[LAK] TaWS4 (space group P-6m2, no. 187), neutral S vacancy (next to 3 W), 24-atom host supercell: DOS near EF (about ±0.4 eV) = 0.373 states/eV per atom
[r²SCAN] Mg2FeO4 (space group I4_1/amd, no. 141), neutral O vacancy, 28-atom host supercell: DOS near EF (about ±0.4 eV) = 0.277 states/eV per atom, DOS spin polarization near EF = 99.95 %, total magnetic moment per cell = 18 μ_B, largest atomic spin magnetic moment = 3.729 μ_B